Computed values

With PBEsol on rescaled r2SCAN geometries, we obtain for O trapped at a vacancy of Ti in TiSi2 (Fddd) (O next to 2 Si) (remark: not checked against measurements) a binding energy of interstitial O to the vacancy (positive if they attract, without zero-point energy) of 1.50 eV and a binding energy of interstitial O to the vacancy (positive if they attract, with zero-point energy from r2SCAN) of 1.51 eV.
With r2SCAN+rVV10 on rescaled r2SCAN geometries, we obtain for O at a vacancy trap on the N sublattice of tantalum nitride (P6̄m2) (6 Ta and 8 N around the oxygen atom) (remark: not checked against measurements) a binding energy of interstitial O to the vacancy (positive if they attract, without zero-point energy) of 6.05 eV and a binding energy of interstitial O to the vacancy (positive if they attract, with zero-point energy from r2SCAN) of 6.10 eV.